HSE06@PBE predicts that InGaAl2Se6 in Cm (-1.2% biaxial strain in the (001) plane) has a calculated energy gap of 2.08 eV.